| compound | symmetry | functional | spectral extent of optical hyperbolicity [eV] |
|---|---|---|---|
| Gd2Ni7 | R-3m | r2SCAN meta-GGA | 0.00 |